{"compound": "O3-sodium cobalt oxide", "method": "DFT (r2SCAN)", "remark": "doubtful: it includes the strain energy of another functional's geometry", "heat of formation [eV per atom]": -1.63}
{"compound": "In3O4Cl", "space_group": "P4/mmm", "method": "DFT (PBE)", "remark": "doubtful: it includes the strain energy of another functional's geometry", "heat of formation [eV per atom]": -1.16}